## MgHf4N5 (101) surface (C2/m)
r²SCAN results
surface energy: 1.6 J/m²

## Zr2NiSi (P21/m), (20-1) surface, no spin
r²SCAN results
surface energy: 1.9 J/m²